DFT results

HfNa₂KCl₈ in P2/m, No. 10; r2SCAN+rVV10; effective electron mass in the a direction: 0.12 m_0
NH₄FeMo₂O₈ in Pnma, No. 62; DFT-HSE06; theoretical energy gap: 3.83 eV
V₂P₃O₁₂ in P2₁/c, No. 14; r2SCAN+U; theoretical energy gap: 0.67 eV
Yb₂SI₂ in R-3m, No. 166; r2SCAN+rVV10; average volume per atom: 30.6 Å3/atom